Calculated properties

With r²SCAN+rVV10, we obtain for O2 on an otherwise clean Re(0001) surface (molecular adsorption, coverage 0.95 nm⁻²) (remark: at best metastable, as a reacted form is lower in r2SCAN+rVV10) a shortest bond from adsorbate O to surface Re of 1.79 Å and a largest change in O-O bond length on adsorption of 0.057 Å.